Calculated properties

With PBE, we obtain for a neutral Mo-on-Nb antisite in NbMoN2 (P-6m2) (36-atom cell) a mean density of states in a window of roughly ±0.4 eV centred on E$_F$ of 0.486 states/eV per atom. With PBEsol, we obtain for a neutral Ni vacancy in CoNiB (Fmmm) (under -2.4% of biaxial strain in the (100) plane ({001} on the underlying tetragonal axes), 24-atom cell) a mean density of states in a window of roughly ±0.4 eV centred on E$_F$ of 0.866 states/eV per atom, a spin polarization near E$_F$ of -18.13 % and a maximum atom-resolved spin moment of 0.646 μ_B.